DFT results

compound	symmetry	method	states at the Fermi level per eV per atom of its element (Rh 4d)	states at the Fermi level per eV per atom of its element (In 5s)	states at the Fermi level per eV per atom of its element (In 5p)
In₅Rh₂	#12	DFT-r2SCAN	0.32	0.046	0.20